According to r²SCAN, a free-standing 1.13 nm thick (101) film of W2N in I41/amd (18 atomic layers, both faces W-terminated and cut 0.94 Å above the next N/W layer, 300 K, current along [010], by projection on atomic spheres) (remark: magnetic here, unlike the bulk, perhaps spuriously; functionals differ widely on its moments) has a relative contribution of atomic layer 7 from the top (tungsten) to the ballistic conductance of 8.0 %, a relative contribution of atomic layer 8 from the top (tungsten) to the ballistic conductance of 6.6 % and a relative contribution of atomic layer 9 from the top (nitrogen) to the ballistic conductance of 1.6 %.

According to r²SCAN, a freestanding nanowire (growth direction [0001], diameter 0.79 nm) of Ta2N (ditantalum nitride) in P-3m1 (18 atoms per unit cell, composition Ta12N6, T = 300 K, transport along the wire axis, projected onto atomic spheres) (remark: magnetic here, unlike the bulk, perhaps spuriously; very sensitive to the Fermi level) has a G_undercoordinated/G_total (ballistic) of 78.0 %.

According to r²SCAN, a free-standing (001) slab, 1.11 nm thick, of Al3Hf in I4/mmm (tI8 D0₂₂ lattice, 5 layers thick, both surfaces Al-terminated, at 300 K, conduction along [010], decomposed within atom-centred spheres) has a relative contribution of atomic layer 1 from the top (aluminum) to the ballistic conductance of 13.0 %, a fraction of the ballistic conductance carried by layer 2 from the top (Al/Hf) of 35.1 % and a relative contribution of atomic layer 3 from the top (aluminum) to the ballistic conductance of 3.9 %.

According to PBEsol, a free-standing 2.38 nm thick (0001) film of Co in P63/mmc (12 atomic layers, 300 K, current along [11-20], by projection on atomic spheres) has a fraction of the ballistic conductance carried by layer 1 from the top of 9.5 %, a fraction of the ballistic conductance carried by layer 2 from the top of 7.2 %, a fraction of the ballistic conductance carried by layer 3 from the top of 9.1 %, a fraction of the ballistic conductance carried by layer 4 from the top of 7.8 %, a fraction of the ballistic conductance carried by layer 5 from the top of 8.3 % and a fraction of the ballistic conductance carried by layer 6 from the top of 8.0 %.

At the r²SCAN level, a free-standing 0.82 nm diameter [100] nanowire of HfSi2 in Cmcm (12 atoms per repeat, as Hf4Si8, 300 K, current along the wire, by projection on atomic spheres) (remark: partly reconstructed from the ideal cut) shows a G_undercoordinated/G_total (ballistic) of 96.0 %.

At the r²SCAN level, a free-standing (111) slab, 3.11 nm thick, of Ir (iridium) in Fm-3m (14 atomic layers thick, top surface covered by an ordered nitrogen overlayer at 7.8 atoms nm⁻², T = 300 K, current ∥ [10-1], from atomic-sphere projections) (remark: the adsorbed layer is unstable against desorbing as molecules) shows a fraction of the ballistic conductance carried by layer 6 from the top of 7.0 %, a fraction of the ballistic conductance carried by layer 7 from the top of 6.9 %, a fraction of the ballistic conductance carried by layer 8 from the top of 7.2 %, a fraction of the ballistic conductance carried by layer 9 from the top of 7.1 %, a fraction of the ballistic conductance carried by layer 10 from the top of 6.9 % and a fraction of the ballistic conductance carried by layer 11 from the top of 7.0 %.

According to r²SCAN, a free-standing (100) slab, 3.9 nm thick, of AlPt in P2_13 (thickness: 32 atomic layers, termination on both faces: Al/Pt cut 0.92 Å above the next Al/Pt layer, temperature: 300 K, current direction: more conductive in-plane <100>, projection: atomic spheres) has a fraction of the ballistic conductance carried by layer 19 from the top (Al/Pt) of 2.5 %, a fraction of the ballistic conductance carried by layer 20 from the top (Al/Pt) of 2.6 %, a fraction of the ballistic conductance carried by layer 21 from the top (Al/Pt) of 2.4 %, a fraction of the ballistic conductance carried by layer 22 from the top (Al/Pt) of 2.6 %, a fraction of the ballistic conductance carried by layer 23 from the top (Al/Pt) of 2.4 % and a fraction of the ballistic conductance carried by layer 24 from the top (Al/Pt) of 2.5 %.

According to r²SCAN, a freestanding nanowire (growth direction [0001], diameter 0.79 nm) of Ti (titanium) in P6_3/mmc (13 atoms per unit cell, T = 300 K, transport along the wire axis, projected onto atomic spheres) (remark: partly reconstructed from the ideal cut; a lower magnetic state may have been missed; magnetic here, unlike the bulk, perhaps spuriously) has a G_undercoordinated/G_total (ballistic) of 93.0 %.

According to r²SCAN, a free-standing (0001) slab, 2.39 nm thick, of MoP (molybdenum phosphide) in P-6m2 (15 atomic layers, Mo-terminated on both sides, T = 300 K, transport along [11-20], projected onto atomic spheres) has a relative contribution of atomic layer 8 from the top (phosphorus) to the ballistic conductance of 0.9 %.

At the r²SCAN level, a free-standing (0001) slab, 0.71 nm thick, of WC (tungsten carbide) in P-6m2 (conduction along [11-20] at 300 K, decomposed by atomic-sphere projection, ordered array of 6.8 oxygen adatoms per nm² on the upper face of 5 atomic layers ending in tungsten on both sides) shows a proportion of the total ballistic conductance G_bal in the oxygen adlayer of 2.1 %, a relative contribution of atomic layer 1 from the top (tungsten) to the ballistic conductance of 32.8 %, a relative contribution of atomic layer 2 from the top (carbon) to the ballistic conductance of 1.8 %, a relative contribution of atomic layer 3 from the top (tungsten) to the ballistic conductance of 21.9 %, a relative contribution of atomic layer 4 from the top (carbon) to the ballistic conductance of 4.2 % and a relative contribution of atomic layer 5 from the top (tungsten) to the ballistic conductance of 37.2 %.

At the r²SCAN level, a free-standing (001) slab, 2.95 nm thick, of NbAs (niobium arsenide) in I4_1md (20-atomic-layer film with inequivalent surfaces, ordered H overlayer (8.3 atoms nm⁻²) on the Nb-terminated top side, at 300 K, current parallel to the less conductive in-plane <100> axis, atomic-sphere projection) (remark: magnetic here, unlike the bulk, perhaps spuriously; its moments are unsure; functionals differ widely on its moments; not relaxed again in its lowest spin state; another spin state competes) shows a relative contribution of atomic layer 18 from the top (arsenic) to the ballistic conductance of 1.9 %, a relative contribution of atomic layer 19 from the top (niobium) to the ballistic conductance of 10.4 % and a relative contribution of atomic layer 20 from the top (arsenic) to the ballistic conductance of 9.6 %.

According to r²SCAN, a freestanding nanowire (growth direction [10-10], diameter 0.64 nm) of Al3Pd2 in P-3m1 (15 atoms per unit cell, composition Al9Pd6, T = 300 K, transport along the wire axis, projected onto atomic spheres) (remark: partly reconstructed from the ideal cut) has a G_undercoordinated/G_total (ballistic) of 98.0 %.